Simulation summary

compound & space group & system & functional & remark & result \\
\hline
Ti3MoCuNi & No. 139 & - & r2SCAN+rVV10 & - & DOS within ~0.4 eV of E_F 1.038 states/eV per atom \\
Zr2AlB6 & R-3m & - & r2SCAN meta-GGA & - & DOS within ~0.4 eV of E_F 0.155 states/eV per atom; Hill-averaged shear modulus G_H 192.7 GPa; Hill-averaged Young's modulus 449.5 GPa; largest normal-mode wavenumber at the simulation cell's Brillouin-zone center 874.9 cm⁻¹; mixing energy relative to ZrB2 and AlB2 in the P6/mmm structure 59.03 meV per atom; Voigt-Reuss-Hill Poisson ratio ν_VRH 0.167 \\
IrPt5 & No. 10 & - & DFT (PBEsol) & - & DOS within ~0.4 eV of E_F 1.427 states/eV per atom; largest normal-mode wavenumber at the simulation cell's Brillouin-zone center 202.0 cm⁻¹ \\
ZrB & No. 63 & - & DFT (PBEsol) & - & DOS within ~0.4 eV of E_F 0.662 states/eV per atom; largest normal-mode wavenumber at the simulation cell's Brillouin-zone center 647.8 cm⁻¹ \\
Ti6LiZn2Sn3 & No. 12 & - & r2SCAN meta-GGA & - & DOS within ~0.4 eV of E_F 0.800 states/eV per atom; Hill-averaged shear modulus G_H 60.47 GPa; Hill-averaged Young's modulus 152.7 GPa; largest normal-mode wavenumber at the simulation cell's Brillouin-zone center 436.4 cm⁻¹; mixing energy relative to Ti2ZnSn and Ti2LiSn in the P4/mmm structure -6.376 meV per atom; Voigt-Reuss-Hill Poisson ratio ν_VRH 0.262 \\
MgScCo3Ni & No. 160 & - & DFT-LDA & - & DOS within ~0.4 eV of E_F 1.127 states/eV per atom; spin polarisation in the vicinity of the Fermi level -38.19 %; largest single-site spin moment (m_max) 1.095 μ_B \\
CrW2Ni9 & P-3m1 & - & r2SCAN meta-GGA & - & DOS within ~0.4 eV of E_F 0.961 states/eV per atom; spin polarisation in the vicinity of the Fermi level 41.10 %; largest normal-mode wavenumber at the simulation cell's Brillouin-zone center 285.7 cm⁻¹; largest single-site spin moment (m_max) 3.287 μ_B; mixing energy relative to CrNi3 and WNi3 in the Pm-3m structure -60.13 meV per atom \\
Pd3Te2 & No. 155 & - & DFT (PBEsol) & - & DOS within ~0.4 eV of E_F 0.348 states/eV per atom \\
TiV2Mn3 & No. 123 & - & r2SCAN meta-GGA & doubtful & DOS within ~0.4 eV of E_F 0.577 states/eV per atom; spin polarisation in the vicinity of the Fermi level -25.39 %; largest single-site spin moment (m_max) 2.683 μ_B \\
Ca2MgPd2 & No. 12 & - & optB86b-vdW & - & DOS within ~0.4 eV of E_F 0.423 states/eV per atom \\
Ti3Ru2PtFe3Al3 & No. 44 & - & HSE06 hybrid DFT & - & DOS within ~0.4 eV of E_F 0.476 states/eV per atom \\
NiAs-type NbS & - & - & r2SCAN meta-GGA & - & DOS within ~0.4 eV of E_F 0.603 states/eV per atom \\
SrLaZn2Si2 & C2/m & - & DFT (PBEsol) & - & DOS within ~0.4 eV of E_F 0.404 states/eV per atom; largest normal-mode wavenumber at the simulation cell's Brillouin-zone center 321.7 cm⁻¹ \\
LaNiN2 & No. 123 & - & r2SCAN+rVV10 & - & DOS within ~0.4 eV of E_F 0.842 states/eV per atom \\
Al6N2P2SbAs & P1 & - & r2SCAN-L & - & DOS within ~0.4 eV of E_F 0.055 states/eV per atom \\
Pd2CuZn & No. 2 & - & DFT-LDA & - & DOS within ~0.4 eV of E_F 0.450 states/eV per atom \\
Nb6CN2 & No. 162 & - & r2SCAN meta-GGA & - & DOS within ~0.4 eV of E_F 0.350 states/eV per atom; largest normal-mode wavenumber at the simulation cell's Brillouin-zone center 641.5 cm⁻¹; mixing energy relative to Nb2N and Nb2C in the P-31m structure -8.282 meV per atom \\
SrRu2GaAs & No. 107 & - & HSE06 hybrid DFT & - & DOS within ~0.4 eV of E_F 0.160 states/eV per atom \\
ordered ScZrSi1.5Ge0.5As2 & No. 42 & - & HSE12s & - & DOS within ~0.4 eV of E_F 0.416 states/eV per atom \\
NiCo4 & No. 87 & - & PBEsol+SOC & - & DOS within ~0.4 eV of E_F 1.145 states/eV per atom; largest single-site spin moment (m_max) 1.637 μ_B; largest magnitude of the atomic orbital moment μ_L 0.073 μ_B \\
SmNi2P2 & No. 69 & biaxial ε_∥ = +3%, (001) plane & HSE06 hybrid DFT & - & DOS within ~0.4 eV of E_F 0.364 states/eV per atom; largest single-site spin moment (m_max) 5.176 μ_B \\
Cd7Se2Te5 & C2/m & - & DFT (PBEsol) & - & DOS within ~0.4 eV of E_F 0.319 states/eV per atom; Hill-averaged shear modulus G_H 24.75 GPa; Hill-averaged Young's modulus 64.88 GPa; Voigt-Reuss-Hill Poisson ratio ν_VRH 0.311; aggregate compressional wave velocity V_P 3.510 km s⁻¹; aggregate shear-wave velocity V_S 1.840 km s⁻¹ \\
TaTi2Mo9 & No. 71 & - & HSE06 hybrid DFT & - & DOS within ~0.4 eV of E_F 0.494 states/eV per atom; mixing energy relative to TiMo3 and TaMo3 in the Immm structure 1.211 meV per atom \\
Ge3As4 & No. 220 & keeping the Zr3As4 lattice & HSE06 hybrid DFT & - & DOS within ~0.4 eV of E_F 0.272 states/eV per atom \\